DFT results

| Compound | Symmetry | System | Functional | Formation energy of a 5 nm particle, from slabs that a learned potential relaxed and DFT didn't [eV per atom] |
|---|---|---|---|---|
| SrLa$_3$Sb$_2$ | #129 | - | r²SCAN+rVV10, with faces that a learned potential relaxed and DFT didn't | -0.871 |
| Ca$_4$WSb$_4$O$_{13}$ | #83 | - | r²SCAN+rVV10, with faces that a learned potential relaxed and DFT didn't | -2.215 |
| ordered Na$_{0.5}$Li$_{0.5}$GeN | #194 | face: (0 0 1) | r²SCAN+rVV10, with faces that a learned potential relaxed and DFT didn't | -0.217 |
| CoSn$_8$ | #189 | face: (0 0 1) | r²SCAN+rVV10, with faces that a learned potential relaxed and DFT didn't | 0.239 |
| BaBiO3 | P-1 | - | PBEsol, with faces that a learned potential relaxed and DFT didn't | -1.745 |
| Ba3BeO3(O2) | Pma2 | - | PBEsol, with faces that a learned potential relaxed and DFT didn't | -2.293 |
| BaLa$_{11}$ | #164 | - | r²SCAN+rVV10, with faces that a learned potential relaxed and DFT didn't | 0.244 |
| CsCu$_3$O$_4$ | #123 | - | r²SCAN+U+rVV10, with faces that a learned potential relaxed and DFT didn't | -0.809 |
| K$_2$BaAl$_3$Si$_3$ | #193 | face: (0 0 1) | r²SCAN, with faces that a learned potential relaxed and DFT didn't | -0.041 |
| NaY2TiO5Cl | P4/nmm | - | r²SCAN+rVV10, with faces that a learned potential relaxed and DFT didn't | -3.279 |
| Tl$_3$Ga$_3$SiSe$_8$ | #112 | - | r²SCAN+rVV10, with faces that a learned potential relaxed and DFT didn't | -0.565 |
| Ga$_7$As$_5$Se$_3$ | #198 | - | r²SCAN+rVV10, with faces that a learned potential relaxed and DFT didn't | -0.371 |